Simulation summary

low-density amorphous InGaZnO4 (5.24 g/cm³), Zn atom (bonded to 4 O; 3.09 Å from the defect) at an O vacancy holding one H (charge +1; as H on metal; the missing O was bonded to 2 Ga and 1 Zn; nearest metals Ga at 1.8 Å, Zn at 2.0 Å, Ga at 2.7 Å, Zn at 3.1 Å and Zn at 3.6 Å) by r2SCAN (remark: not checked against measurements; a learned potential made the glass; without the cell's charged background, about 0.2 eV higher per unit of positive charge; with the core hole its sign may differ) → initial-state Zn 1s binding-energy shift (relative to its element's mean in the defect-free film) 0.38 eV, initial-state Zn 1s binding-energy shift (relative to the same atom without the defect) 0.21 eV